DFT results

| formula | symmetry | case | functional | net magnetic moment μ [μB per atom] |
|---|---|---|---|---|
| Co14AgRh | Cm | - | r2SCAN | 1.64 |
| FeSN | Pmn2₁, orthorhombic | - | MS1 | 0.28 |
| MgFeF4 | C2/c | (001) surface, 7.1 Å film | r2SCAN | 0.67 |
| Sm₃YRh₄ | Im-3m, cubic | - | LDA | 2.03 |